Formula & System & Theory & Remark & Result \\
\hline
F-terminated Si(100)-(2×1) (one F per dimer atom) & etch step (*Si)SiF3 + H2O(g) → *SiH + SiF3(OH)(g) (H2O breaking the last Si-Si back bond; once the site has reacted with 2 F2), computational cell spanning 1.18 nm² in the surface plane & rev-vdW-DF2//r2SCAN+rVV10 & not checked against measurements & adsorption energy before reaction (negative if bound) -0.34 eV \\
a-SiO$_2$ surface, OH coverage 4.1 nm⁻² & reaction O-H* + Sn(NMe2)4 → O-Sn(NMe2)3* + HNMe2 (first ligand exchange), cell cross-section 1.45 nm² parallel to the surface & RPBE//r2SCAN+rVV10 & not checked against measurements; one patch of a glass that a learned potential made & adsorption energy before reaction (negative if bound) -0.36 eV; reaction energy (from the separated reactants to the separated products) -0.68 eV; reaction energy (from the separated reactants to the separated products, at the best site found) -0.76 eV; reaction energy (from the separated reactants to the adsorbed products, before desorption) -0.22 eV; desorption energy of the gaseous product -0.46 eV \\